First-principles data

ZnSiO₃ in Amm2, #38 | PBEsol | shear modulus (Hill average) 43.80 GPa | Young's modulus (Hill average) 115.9 GPa | Poisson's ratio (Hill average) 0.323 | longitudinal speed of sound in a polycrystal 6.819 km/s | transverse speed of sound in a polycrystal 3.487 km/s